Calculated properties

PBEsol+DMFT gives Ba2NiZnAs2 (P-6m2) a calculated electronic band gap of 0.00 eV.